First-principles data

At the GGA-PBEsol level, intermetallic HfZr2Rh3 (Immm, orthorhombic) (-1.5% isotropic strain within the (001) plane) shows an atomic volume of 17 A^3/atom. At the r²SCAN level, lithium rubidium molybdate (P31c, trigonal) (+0.5% isotropic strain within the (0001) plane) shows an atomic volume of 18 A^3/atom.